Calculated properties

tetragonal Zr₄CoPd in No. 124
functional: EAM (force field)
G_VRH: 24.14 GPa
VRH-averaged elastic modulus E: 68.11 GPa
elastic tensor component C11: 146.4 GPa
elastic tensor component C12: 134.0 GPa
elastic tensor component C13: 104.9 GPa
elastic tensor component C33: 166.1 GPa

orthorhombic MnFe₃PdNi₅ in No. 25
functional: SevenNet-l3i5 (machine-learned potential)
G_VRH: 59.07 GPa
VRH-averaged elastic modulus E: 161.1 GPa
maximum zone-centre vibrational frequency of the computational cell: 270.6 1/cm
Poisson's ratio (Hill): 0.363
longitudinal wave velocity of the polycrystalline aggregate: 5.592 km s⁻¹
transverse wave speed cT in a polycrystalline solid: 2.591 km s⁻¹

rhombohedral HfTi₃C₂N₂ in No. 160
functional: MACE-MPA-0 (machine-learned potential)
G_VRH: 186.7 GPa
VRH-averaged elastic modulus E: 456.8 GPa
elastic tensor component C11: 512.2 GPa
elastic tensor component C12: 140.8 GPa
elastic tensor component C13: 165.7 GPa
elastic tensor component C33: 506.6 GPa

trigonal AgCu₃Al₂ in No. 156
functional: EAM (force field)
G_VRH: 30.26 GPa
VRH-averaged elastic modulus E: 83.11 GPa
elastic tensor component C11: 163.6 GPa
elastic tensor component C12: 88.16 GPa
elastic tensor component C13: 79.14 GPa
elastic tensor component C33: 161.9 GPa

tetragonal Ti₂Rh₃ in No. 139
functional: PET-OMAD-S (machine-learned potential)
G_VRH: 44.13 GPa
VRH-averaged elastic modulus E: 123.2 GPa
elastic tensor component C11: 233.1 GPa
elastic tensor component C12: 213.4 GPa
elastic tensor component C13: 154.6 GPa
elastic tensor component C33: 259.5 GPa

monoclinic Ag₇CuAu in No. 8
functional: EAM (force field)
G_VRH: 32.54 GPa
VRH-averaged elastic modulus E: 88.90 GPa
maximum zone-centre vibrational frequency of the computational cell: 179.4 1/cm
energy relative to the composition-weighted average of Ag₇Cu₂ and Ag₇Au₂ in their C2/m forms: -10.26 meV per atom
Poisson's ratio (Hill): 0.366
longitudinal wave velocity of the polycrystalline aggregate: 3.687 km s⁻¹

monoclinic Pd₅S₂ in No. 15
functional: PET-OMAD-S (machine-learned potential)
G_VRH: 31.96 GPa
VRH-averaged elastic modulus E: 89.55 GPa
Poisson's ratio (Hill): 0.401
longitudinal wave velocity of the polycrystalline aggregate: 4.474 km s⁻¹
transverse wave speed cT in a polycrystalline solid: 1.821 km s⁻¹
Debye temperature from elastic constants: 250.7 K

tetragonal Cr₂MoAu₁₂ in No. 87
functional: PET-OMat-S (machine-learned potential)
G_VRH: 34.96 GPa
VRH-averaged elastic modulus E: 94.00 GPa
elastic tensor component C11: 134.0 GPa
elastic tensor component C12: 66.90 GPa
elastic tensor component C13: 93.32 GPa
elastic tensor component C33: 141.8 GPa

rhombohedral Pd₅Sn in No. 155
functional: SevenNet-l3i5 (machine-learned potential)
G_VRH: 35.05 GPa
VRH-averaged elastic modulus E: 97.98 GPa
elastic tensor component C11: 210.5 GPa
elastic tensor component C12: 148.4 GPa
elastic tensor component C13: 119.7 GPa
elastic tensor component C33: 238.4 GPa

Ag5Al4 in I4/mmm
functional: PET-OMat-S (machine-learned potential)
G_VRH: 18.09 GPa
VRH-averaged elastic modulus E: 50.87 GPa
elastic tensor component C11: 114.0 GPa
elastic tensor component C12: 82.89 GPa
elastic tensor component C13: 77.90 GPa
elastic tensor component C33: 107.7 GPa

rhombohedral Ba₃Fe₂O₈ in No. 166
functional: CHGNet 0.3.0 (machine-learned potential)
G_VRH: 10.24 GPa
VRH-averaged elastic modulus E: 29.00 GPa
elastic tensor component C11: 59.19 GPa
elastic tensor component C12: 54.60 GPa
elastic tensor component C13: 46.54 GPa
elastic tensor component C33: 121.1 GPa

rhombohedral CsRbInBiI₆ in No. 146
functional: MACE-MPA-0 (machine-learned potential)
G_VRH: 4.43 GPa
VRH-averaged elastic modulus E: 11.81 GPa
maximum zone-centre vibrational frequency of the computational cell: 106.1 1/cm
Poisson's ratio (Hill): 0.334
longitudinal wave velocity of the polycrystalline aggregate: 2.056 km s⁻¹
transverse wave speed cT in a polycrystalline solid: 1.027 km s⁻¹

MgZrPtPd in F-43m
functional: PET-OMAD-S (machine-learned potential)
G_VRH: 37.94 GPa
VRH-averaged elastic modulus E: 104.4 GPa
elastic tensor component C11: 171.2 GPa
elastic tensor component C12: 125.7 GPa
elastic tensor component C44: 53.44 GPa
Poisson's ratio (Hill): 0.376

monoclinic InGa₂PSb₂ in No. 8
functional: DFT (PBEsol)
G_VRH: 30.38 GPa
VRH-averaged elastic modulus E: 77.01 GPa
Poisson's ratio (Hill): 0.267
Vickers hardness (empirical model): 4.588 GPa
longitudinal wave velocity of the polycrystalline aggregate: 4.221 km s⁻¹
transverse wave speed cT in a polycrystalline solid: 2.378 km s⁻¹

rhombohedral Zn₂TaNb₃N₈ in No. 166
functional: MACE-MPA-0 (machine-learned potential)
G_VRH: 84.71 GPa
VRH-averaged elastic modulus E: 220.9 GPa
maximum zone-centre vibrational frequency of the computational cell: 661.9 1/cm
Poisson's ratio (Hill): 0.304
longitudinal wave velocity of the polycrystalline aggregate: 6.606 km s⁻¹
transverse wave speed cT in a polycrystalline solid: 3.508 km s⁻¹

monoclinic Co₅Cu₃Al₂ in No. 6
functional: PET-OMat-S (machine-learned potential)
G_VRH: 60.58 GPa
VRH-averaged elastic modulus E: 160.3 GPa
maximum zone-centre vibrational frequency of the computational cell: 474.1 1/cm
energy relative to the composition-weighted average of Cu₄Al and Co₄Al in their R3̄m forms: 80.17 meV per atom
Poisson's ratio (Hill): 0.323
longitudinal wave velocity of the polycrystalline aggregate: 5.526 km s⁻¹